Computed values

SevenNet-l3i5 (machine-learned potential) gives CuBSe2 in No. 33 a V/N of 17.4 Å³ per atom.
r2SCAN meta-GGA gives Zr5TaIr2 in No. 115 a V/N of 19.2 Å³ per atom.
HSE06 hybrid DFT predicts that Hf4Zr4C4N in No. 12 has a V/N of 15.3 Å³ per atom.
r2SCAN+SOC gives RhPt2Al3 in No. 123 a V/N of 14.0 Å³ per atom.
MACE-MPA-0 (machine-learned potential) predicts that NbCoSi in No. 129 has a V/N of 13.6 Å³ per atom.
DFT (PBEsol) predicts that V12CoPd3 in Fm-3 has a V/N of 13.1 Å³ per atom.
DFT (PBEsol) predicts that SnAg in P63/mmc has a V/N of 22.5 Å³ per atom.
r2SCAN meta-GGA predicts that Nb5Rh in No. 10 has a V/N of 17.2 Å³ per atom.
PET-MAD-S 1.6+D3(BJ) (machine-learned potential) predicts that ordered Ga0.75Al0.125In0.125Se0.5S0.5 in No. 8 has a V/N of 23.5 Å³ per atom.
DFT (PBEsol) gives Ba3Mg3Au6ZnCd2 in C2 a V/N of 24.3 Å³ per atom.
HSE06 hybrid DFT gives Cu2HgSiS2TeSe in No. 1 a V/N of 22.3 Å³ per atom.
DFT (PBEsol) predicts that Mn4VFeGe2N2 in No. 97 (remark: doubtful) has a V/N of 10.6 Å³ per atom.